Simulation summary

1. MgZrAg in P63/mmc: HSE06 calculated bandgap energy 0.00 eV
2. trigonal K2AgIrCl6 in P-3m1, under uniaxial strain of +1% in the [1-100] direction: HSE06 calculated bandgap energy 3.48 eV
3. tetragonal Li2GaBS4 in I-4: GGA-PBEsol calculated bandgap energy 2.87 eV
4. orthorhombic ordered Mg0.5Hg0.5Te in Pmn2_1: rSCAN calculated bandgap energy 0.86 eV
5. 2H-MoTe2 in P63/mmc, +1% uniaxial strain along [11-20]: HSE06 calculated bandgap energy 1.18 eV; vs experimental value: unstrained MoTe2 (2H, P63/mmc): band gap = 1.0 eV (indirect, bulk)
6. orthorhombic MgRhPtAu in Pmmm: HSE06 calculated bandgap energy 0.00 eV
7. BaTiP2S8 in P-3, +4.5% biaxial strain in the (0001) plane: HSE06 calculated bandgap energy 1.55 eV
8. hexagonal TiPtCu in P-6m2: SCAN+rVV10 calculated bandgap energy 0.00 eV
9. orthorhombic BeZn4SeTe4 in Imm2, (100) in-plane biaxial strain of +1%: r2SCAN+D3(BJ) calculated bandgap energy 1.81 eV
10. Hf2N2Te in Immm: TPSS calculated bandgap energy 0.80 eV
11. GaAl3Sb3As in R3m: GGA-PBEsol calculated bandgap energy 0.19 eV
12. rhombohedral TiSiC2 in R3m, under uniaxial strain of +0.5% in the [0001] direction: GGA-PBEsol calculated bandgap energy 1.21 eV
13. tetragonal Ba3Hf2O7 in I4/mmm, +1.5% biaxial strain in (100), no Poisson relaxation: evGW0@r2SCAN calculated bandgap energy 5.01 eV
14. hexagonal La2InCuSi2 in P-6m2: vdW-DF3-opt2 calculated bandgap energy 0.00 eV
15. LaYAgZn in F-43m: MS2 calculated bandgap energy 0.00 eV
16. tetragonal Ir2AgAuSn8 in I4/mmm: GGA-PBEsol calculated bandgap energy 0.00 eV